## SbO2At (Cmcm, No. 63), biaxially strained by +2% in the (001) plane
HSE06+D3(BJ) results
DOS near E_F (about ±0.2 eV): 0.193 states/eV per atom
total energy per atom referenced to zero strain: 10.63 meV per atom
average in-plane stress (σ_xx + σ_yy)/2 (tensile > 0): 4.250 GPa